Calculations on CoFe₆Ni₄Pt in Amm2 with hybrid DFT (HSE06) (remark: doubtful: it includes the strain energy of another functional's geometry) yield a formation enthalpy of -0.2 eV per atom.

With r²SCAN+SOC, we obtain for AgPd₂Zn in Fm3̄m (Fm-3m starting geometry) a formation enthalpy of -0.3 eV per atom.

With PET-OMat-S (machine-learned potential), we obtain for Co₄IrNi₃ in P3m1 (remark: without LO-TO splitting) a highest phonon wavenumber at q = 0 (without LO–TO splitting) of 279 cm⁻¹.

With PBEsol0, we obtain for GeSi₅ in C222 a calculated bandgap of 1.6 eV.